{"formula": "individual Sb adatom at the Ti(0001) B-step with triangular microfacets", "xc": "PBEsol", "distance to the nearest Ti atom (at the step's foot) [Å]": 2.79, "magnitude of its Hirshfeld spin moment (at the step's foot) [μB]": 0.00}